Within HSE06, tetragonal KHI₂ in I4/mcm is found to have a calculated minimum direct band gap of 4.698 eV, a directionally averaged hole effective mass (harmonic mean) of 0.793 m_0, a Hill shear modulus of 4.79 GPa, a Young's modulus E in the Hill approximation of 12.23 GPa, a C11 of 18.33 GPa and a C12 of 10.68 GPa.